DFT results

Mg4CdSe5 (space group P3m1), Li on Mg's site; r2SCAN+rVV10, against HSE06's band edges; defect's deepest level, from the nearer band edge: 0.52 eV; defect's acceptor level, above the valence-band top: 0.52 eV
Ba3La2Ti2Nb2O15 (space group P321), NSP calculation; r2SCAN; volume: 13 Å³/atom
NaGeAs (space group P63mc); r2SCAN; volume: 23 Å³/atom
Ag16ZrSi7S24 (space group P1); r2SCANh; volume: 22 Å³/atom
half-Heusler NbCoSb(110) surface; r2SCAN (remark: on (110), N next to Nb, H to Co and Nb); barrier to splitting adsorbed NH3 in r2SCAN: 0.85 eV; energy of NH3's fragments side by side in r2SCAN: -1.85 eV; transition-state energy for splitting NH3 in r2SCAN: -0.542 eV
weberite Sr2Sb2O7; r2SCAN; density: 5.86 g/cm³; energy above competing phases: -51 meV/atom; cohesive energy: 4.90 eV/atom
Na3GdI6 (space group C2); r2SCAN; energy of formation: -1.5 eV/atom
Sr3Ga2O6 (space group P21/c); r2SCAN; density: 4.63 g/cm³; energy above competing phases: 79 meV/atom; cohesive energy: 5.14 eV/atom
Ag3AsSe4 (space group P21), NSP calculation; r2SCAN+rVV10; volume: 24 Å³/atom
BaSr2O3 (space group P-3m1); HSE06; calculated band gap: 4.2 eV
ZrGe2 (space group Cmcm); HSE06; energy of formation: -0.7 eV/atom
Zn16HfTi7O32(021) surface (space group C2/m); r2SCAN; surface energy: 1.1 J/m2